Simulation summary

1. phosphorus triiodide (space group No. 173): HSE06 calculated smallest direct gap 2.82 eV